DFT results

triclinic Y2Pd3Pt3Si in P1, #1 by DFT-r2SCAN -> density of states N(E) averaged over approximately EF ± 0.4 eV 0.296 states/eV per atom
Y3Rh2AgIn3 in P31m, neutral Y-on-Rh antisite, 27-atom cell by DFT-HSE06 -> density of states N(E) averaged over approximately EF ± 0.4 eV 0.482 states/eV per atom
V3C2Si in P63/mmc, Al substituting for Si, 1 in 8 by DFT-HSE06 -> density of states N(E) averaged over approximately EF ± 0.4 eV 0.465 states/eV per atom
monoclinic FePt2Au3 in Cm, #8 by DFT-PBEsol -> volume per atom 15.5 Å^3/atom
orthorhombic Pd3Pt3NiSn in Amm2, #38 by DFT-PBEsol (remark: doubtful: the average over energy may be far from the value at the Fermi level itself, and can even change the other way) -> density of states N(E) averaged over approximately EF ± 0.4 eV 1.263 states/eV per atom
tetragonal Sr3Hf3HO8 in I4/mcm, #140, middle one of the dopant pairs by DFT-PBEsol (remark: doubtful: the cell's symmetry or starting geometry may have kept it from a lower structure) -> pair interaction energy (negative = attractive) -0.467 eV
β-Y2Si2O7 in C2/m, Ag substituting for Y, 16.7% Ag by DD-RSH-CAM (remark: doubtful) -> calculated widest band gap in the vicinity of the Fermi level 4.386 eV
manganese aluminum boride MAB phase, Ga-for-B substitution (Ga_{B}), substituted fraction x = 1/10 by DFT-PBEsol -> density of states N(E) averaged over approximately EF ± 0.4 eV 0.628 states/eV per atom, spin polarization near EF 2.56 %, net μ_spin per cell 0.557 Bohr magnetons, largest single-site spin moment (m_max) 0.372 Bohr magnetons
rhombohedral Lu6WO12 in R-3, #148, S-for-O substitution (S_{O}) (next to 4 Lu), 8.33% S-doped by mTASK -> calculated widest band gap in the vicinity of the Fermi level 3.491 eV, calculated E_LUMO − E_HOMO 3.491 eV
FrLiWO4 in I-4, neutral Li-on-W antisite, 28-atom cell by DFT-r2SCAN (remark: doubtful: the cell's symmetry or starting geometry may have kept it from a lower structure) -> net μ_spin per cell 5 Bohr magnetons, largest single-site spin moment (m_max) 1.042 Bohr magnetons
Y2Pt2Sn in P4/mbm, (100) surface, 11.4 Å film by DFT-HSE06 (remark: doubtful) -> density of states N(E) averaged over approximately EF ± 0.2 eV 0.375 states/eV per atom
Au6AgSn5 in Pm, neutral Sn vacancy (site 5 of 5), 24-atom cell by TPSS -> density of states N(E) averaged over approximately EF ± 0.4 eV 0.378 states/eV per atom
Ti2Sn3S6Se4 in C2/m, sheet, 2 layers by HSE06+D3(BJ) -> density of states N(E) averaged over approximately EF ± 0.2 eV 0.129 states/eV per atom
tetragonal ScCu5Sn2 in P4/mmm, #123, Hf-for-Sc substitution (Hf_{Sc}), substituted fraction x = 1/4 by DFT-PBEsol -> substitution energy E_sub 0.56 eV
orthorhombic IrCuAl2 in Cmme, #67, Sn-for-Al substitution (Sn_{Al}) (12-fold site), substituted fraction x = 1/24 by DFT-HSE06 -> density of states N(E) averaged over approximately EF ± 0.4 eV 0.110 states/eV per atom
(11-20)-oriented rhombohedral FeCo4Ni2 surface in R3m, #160, 6.1 Å thick film by DFT-PBEsol -> electron work function 4.51 eV
tetragonal NiAl5 in P4/mmm, #123 by MACE-MPA-0 (machine-learned potential) -> Hill-averaged shear modulus GH 33.62 GPa, Young's modulus (Voigt–Reuss–Hill average) 90.74 GPa, C11 146.0 GPa, C12 86.83 GPa, C13 77.14 GPa, C33 132.9 GPa
(10-10)-oriented trigonal KFeMo2O8 surface in P-3m1, #164, 4.9 Å thick film by DFT-r2SCAN -> surface energy σ 1.99 J/m²
SrAu6Ge in R-3m, (10-10) surface, 9.9 Å film by DFT-PBEsol -> density of states N(E) averaged over approximately EF ± 0.2 eV 0.335 states/eV per atom
(101)-oriented tetragonal VCr4Al surface in P4/mmm, #123, 5.5 Å thick film by PBEsol+DMFT -> largest local d moment surviving at long times in the paramagnet 0.409 Bohr magnetons, maximum equal-time d-shell moment 2.133 Bohr magnetons, quasiparticle mass enhancement 1.330
Fe2CuAl3 in P4/mmm, (110) surface, 4.1 Å film by PBEsol+DMFT -> calculated E_gap 0.00 eV
Ag3CuAl3 in I4mm by DFT-r2SCAN -> density of states N(E) averaged over approximately EF ± 0.2 eV 0.247 states/eV per atom
monoclinic Ga2Al3O8 in C2/m, #12 by r²SCAN+D3(BJ) -> density of states N(E) averaged over approximately EF ± 0.4 eV 0.378 states/eV per atom
Zr5Ru4Cu in P4/mmm, (101) surface, 12.6 Å film by DFT-HSE06 (remark: doubtful: it includes the strain energy of another functional's geometry) -> surface energy σ 2.60 J/m²
monoclinic ZnC4H2O4 in C2/c, #15, Si-for-C substitution (Si_{C}) (next to 1 H), substituted fraction x = 1/16 by DFT-r2SCAN (remark: doubtful: it includes the strain energy of another functional's geometry) -> substitution energy E_sub 1.57 eV
cubic Ba2TaNbO6 in Fm-3m, #225 by DFT-PBEsol (remark: doubtful) -> density of states N(E) averaged over approximately EF ± 0.4 eV 0.294 states/eV per atom
monoclinic InGa2Al5As8 in Cm, #8, Tl-for-Al substitution (Tl_{Al}) (site 1 of 5), substituted fraction x = 1/10 by PET-OMAD-S+D3(BJ) (machine-learned potential) -> substitution energy E_sub 1.31 eV
TiSiC2 in Pmc21, Hf substituting for Ti, 1 in 8 by DFT-HSE06 -> calculated widest band gap in the vicinity of the Fermi level 1.322 eV, calculated E_LUMO − E_HOMO 1.322 eV
triclinic TiCuAl2 in P1, #1, neutral Cu-on-Al antisite (Cu_{Al}) (next to 9 Al and 3 Cu), 36-atom cell, chemical potentials of the pure elements by DFT-r2SCAN -> ΔEf 0.30 eV
trigonal Nb3Mo3Al2C4 in P3m1, #156, neutral Al interstitial (Al_{i}), 48-atom cell, chemical potentials of the pure elements by DFT-PBEsol (remark: doubtful: the cells may differ in a second way, such as a distortion that only some of them made, so their differences needn't come from the stated change) -> ΔEf 2.59 eV
ZrTeHI in R3m by HSE06+D3(BJ) (remark: doubtful: it includes the strain energy of another functional's geometry) -> E_f -1.10 eV/atom
tetragonal Sc2Mn2CSi2 in I4/mmm, #139 by PET-OMat-S (machine-learned potential) -> E_f -0.61 eV/atom